| Compound | Space group | Functional | Calculated VBM–CBM gap [eV] |
|---|---|---|---|
| Fe-Al-Zn compound Fe9Al2Zn | No. 164 | PBEsol | 0.00 |
| barium palladium oxide BaPdO3 | No. 186 | GW (G0W0@HSE06) | 3.89 |